DFT results

formula  system  method  remark  result
NbBr* + H* → Nb* + HBr* step on the Si-terminated (10-12) facet of NbSi2  -  optB88-vdW//rev-vdW-DF2  this method puts whole depositions too far uphill; the surface itself rearranges  energy of reaction with all species adsorbed separately 2.50 eV
silicon (100)-(2×1) with a single chlorine on each dimer atom  etch step Cl(g) → Cl (on its neighbour Si), with the surface's Ge-Si (the named bond) parted (the first reaction of Cl• near the Ge-Si dimer bond of (*Si)2(*SiCl)GeCl; Ge in place of the reacting Si atom), 1.18 nm² surface cell  HSE06-D3(BJ)//r²SCAN+rVV10  not checked against measurements; the path was followed in a higher electronic state; without the halogen atom's spin-orbit coupling  reaction energy relative to the separated reactants -1.68 eV
OH-terminated amorphous TiO2 (4.1 OH nm⁻²)  reaction O-H* + Hf(NMe2)4 → O-Hf(NMe2)3* + HNMe2 (Hf(NMe2)4 = tetrakis(dimethylamido)hafnium) at a full inhibitor layer of bis(dimethylamino)dimethylsilane (bound by SiMe2(NMe2)2 + H* → SiC4H12N* + C2H7N; 2.0 per nm²), less one molecule per cell,, 1.46 nm² supercell  rev-vdW-DF2//r²SCAN+rVV10  not checked against measurements; one patch of a glass that a learned potential made  final-state energy with products adsorbed, relative to reactants at infinite separation -1.76 eV; reaction energy from the separated reactants to the separated products -1.22 eV
methylated amorphous SiO2 with 2.8 × 10¹⁴ Si-CH3/cm² and 1.4 × 10¹⁴ OH/cm² (SiOCH model)  reaction [C4H10O3Si]H* + RuO4 → [C4H10O3Si]ORuO2(OH)* at a full inhibitor layer of butyltrihydroxysilane (bound by Si(nBu)(OH)3 → SiC4H11O3* + H*; 2.8 per nm²), 1.45 nm² supercell  r²SCAN+rVV10  not checked against measurements; one patch of a glass that a learned potential made; the slab may have a lower form  final-state energy with products adsorbed, relative to reactants at infinite separation -1.06 eV
OH-terminated amorphous Ta2O5 (4.7 OH nm⁻²)  reaction MoCl5 → MoCl4* + Cl* at a full inhibitor layer of ethanol (bound by EtOH + OH* → C2H5O* + H2O; 4.7 per nm²), less one molecule per cell,, 1.27 nm² supercell  rev-vdW-DF2//r²SCAN+rVV10  not checked against measurements; one patch of a glass that a learned potential made; other bonds change too; the slab has a lower form  final-state energy with products adsorbed, relative to reactants at infinite separation -0.07 eV
reaction Al(EtCp)(CH3)2* → Al(EtCp)(CH3)* + CH3* on Al/Ir-terminated IrAl(110)  -  rev-vdW-DF2  this method puts whole depositions too far uphill  energy of reaction with all species adsorbed separately -0.29 eV
otherwise H-covered 4H-SiC(0001) with bilayer steps  reaction Cl* + H* → HCl(g) (recombinative desorption) at an atom of a step's edge and a top atom bonded to it (C-Cl and Si-H), 2.62 nm² cell  rev-vdW-DF2//r²SCAN+rVV10  not checked against measurements; other bonds change too; the surface rearranged as it relaxed  net reaction energy to the desorbed, separated products 1.78 eV
splitting of SiH2OC(CH3)(CHC(CH3)(O))* on Ir(211) into co-product adsorbates acetylacetonate (acac*) and SiH2*  acac: acetylacetonate  optB88-vdW//rev-vdW-DF2  not checked against measurements; a pose with a barely broken bond is lower  energy of reaction with all species adsorbed separately -0.05 eV